HSE06@PBE predicts that the indium gallium aluminum oxide InGaAl₂O₆ (R3) has a theoretical band gap of 4.76 eV. r2SCAN gives zinc-blende SiGe (F4̄3m) a theoretical band gap of 0.77 eV. Measurements on Si0.5Ge0.5 (alloy, amorphous) find an optical gap of 1.45 eV (film, hydrogenated a-Si,Ge:H, about 50 at.% Ge, glow discharge, Tauc plot). HSE06 gives the lithium manganese cobalt oxide Li₄MnCo₃O₈ (R3̄m) a theoretical band gap of 0.00 eV. HSE06 gives SnSi₃O₈ (C2) (under 10 GPa) a theoretical band gap of 5.03 eV. LDA gives Pb2ZrTiO6 (R3m) a theoretical band gap of 2.52 eV. LDA gives Si3GeP4SeO (P1) a theoretical band gap of 0.67 eV. LDA predicts that GeSiN₂O (P2₁) (ε_biax = +1% in the (100) plane) has a theoretical band gap of 3.84 eV. rev-vdW-DF2 gives GeReS₂Se₂ (P3m1) (cell parameters taken from PdReS₂Se₂) a theoretical band gap of 0.00 eV. r2SCAN+rVV10 gives Cu2SiP2 (Pmmm) (at 10 GPa) a theoretical band gap of 0.00 eV. PBE predicts that Mo2SeTe3 (P3m1) has a theoretical band gap of 0.45 eV. PBE0@PBE gives Zn₂STe (P4̄m2) ((110) in-plane biaxial strain of -2.25%, no out-of-plane cell relaxation) a theoretical band gap of 2.53 eV. In experiments on unstrained ZnS0.5Te0.5 (alloy), the band gap is 2.36 eV. LDA gives Sn₂Te₃S (R3̄m) a theoretical band gap of 0.00 eV.